[PBEsol on HSE06 geometries] ZB gallium arsenide, Ga–N complex (GaAs–NAs), charge 0, spin 1, about Cs symmetry, nucleus: As with 4 Ga at 2.45 to 2.47 Å, 4.02 Å from the atom with the most spin, mean of 2 alike, the higher in isotropic coupling's size of 2 such (remark: the ground state is unsure): arsenic-75 quadrupolar coupling constant C_Q = 20.9 MHz, site spin magnetisation (Voronoi-cell integration) = 0.052 electrons